According to r2SCAN meta-GGA, Sc2Ni3Ga9 (space group C2/c) has a V_zz(Sc) of 0.32 ×10²¹ V/m², an asymmetry parameter η of the Sc EFG tensor of 0.37, a Sc quadrupolar coupling constant C_Q (absolute value) of 1.69 MHz and a Sc NQR frequency ν_NQR (highest line) of 0.357 MHz.